First-principles data

At the DFT-r2SCAN level, AlTi₃O (Cmcm, #63) shows an E_f of -1.39 eV/atom.

According to r2SCAN+rVV10, Hg₃Se₂S (Cc, #9) has an E_f of -0.22 eV/atom.

According to DFT-r2SCAN, InBa₃N (C2/m, #12) has an E_f of -0.60 eV/atom.

At the DFT-r2SCAN level, CuYSi₂ (Cmcm, #63) shows an E_f of -0.62 eV/atom.

According to DFT-r2SCAN, Y3Te4 (Pbam) has an E_f of -1.66 eV/atom.

According to DFT-r2SCAN, MnLa₂BaS₅ (I4/mcm, #140) has an E_f of -2.23 eV/atom.

According to DFT-PBEsol, Ga₂Hf₃ (P4/mbm, #127) has an E_f of -0.49 eV/atom.

According to r2SCAN+U, CrTiSbO6 (P-421m) has an E_f of -2.42 eV/atom.

At the DFT-r2SCAN level, AgS2 (Pa-3) shows an E_f of -0.08 eV/atom.

At the r2SCANh level, Ba2InNbO6 (Fm-3m) shows an E_f of -2.92 eV/atom.

At the HSE06+D3 level, Ga₂ZnGeN₄ (I4̄2m, #121) shows an E_f of -0.49 eV/atom.

According to DFT-r2SCAN, ZrIrSi (Pnma) has an E_f of -1.20 eV/atom.

According to DFT-r2SCAN, TiPb₃O₅ (P2₁, #4) has an E_f of -1.94 eV/atom.

At the DFT-r2SCAN level, Al₄Sr (I4/mmm, #139) shows an E_f of -0.26 eV/atom.

At the DFT-r2SCAN level, AuTi₃ (Cmcm, #63) shows an E_f of -0.29 eV/atom.

At the r2SCAN+rVV10 level, In₂AgAsTe₂ (I4̄m2, #119) shows an E_f of -0.33 eV/atom.